Computed values

HSE06 on r²SCAN geometries run on amorphous InGaZnO4, O atom (bonded to 2 Ga and 1 Zn at 1.81 to 1.96 Å), defect-free, quenched sample 3 (remark: such values missed their lab check; a learned potential made the glass) finished: ¹⁷O NMR quadrupolar coupling parameter C_Q = 6.04 MHz